Simulation summary

Calculations on PtSb$_2$ (platinum diantimonide) (P-3m1) with DFT-PBE yield a density of states within about 0.4 eV of the Fermi level of 0.519 states/eV per atom.

Calculations on Ag2 As2 Cu1 Hg1 S6 (P1) with DFT-PBEsol yield a density of states within about 0.4 eV of the Fermi level of 0.375 states/eV per atom.

Calculations on Ge1 Pt8 Si7 (Pm) with DFT-PBEsol yield a density of states within about 0.4 eV of the Fermi level of 0.260 states/eV per atom.

Calculations on O8 Ta1 W2 (Amm2) (-0.8% axial strain in the [010] direction) with DFT-PBEsol yield a density of states within about 0.4 eV of the Fermi level of 0.201 states/eV per atom, an energy relative to the unstrained cell of 1.037 meV/atom and a uniaxial stress, positive in tension of -3.269 GPa.

Calculations on 4H-BaRuO3 (P63/mmc) with DFT-PBEsol (remark: doubtful) yield a density of states within about 0.4 eV of the Fermi level of 0.587 states/eV per atom.

With WC, we obtain for CuO$_2$ (copper dioxide) (Fd-3m) (remark: doubtful: the run may have ended in a false, metastable or unconverged electronic or spin state) a density of states within about 0.4 eV of the Fermi level of 1.075 states/eV per atom and a largest spin moment on one atom of 0.001 μB.

With DFT-r2SCAN, we obtain for Au5 Co1 Sn6 (P-3m1) a density of states within about 0.4 eV of the Fermi level of 0.414 states/eV per atom.

Calculations on Co6 Ge6 Ti1 (P6/mmm) with DFT-PBEsol yield a density of states within about 0.4 eV of the Fermi level of 0.794 states/eV per atom.

With DFT-PBEsol, we obtain for C4 Ge4 Si7 Sn1 (P3m1) a density of states within about 0.4 eV of the Fermi level of 0.146 states/eV per atom.

Calculations on Al1 Au1 P2 Pt10 (Pmmm) ((001)-plane biaxial strain: +0.75%) with DFT-PBE (remark: doubtful) yield a density of states within about 0.4 eV of the Fermi level of 0.457 states/eV per atom.

Calculations on Nb3 Ni4 Si4 W1 (Pm) (in the unit cell of Nb$_3$WPd$_4$Si$_4$) with DFT-PBEsol yield a density of states within about 0.4 eV of the Fermi level of 0.628 states/eV per atom.

With DFT-r2SCAN, we obtain for S1 Ta3 Te7 W1 (Pm) a density of states within about 0.4 eV of the Fermi level of 0.504 states/eV per atom.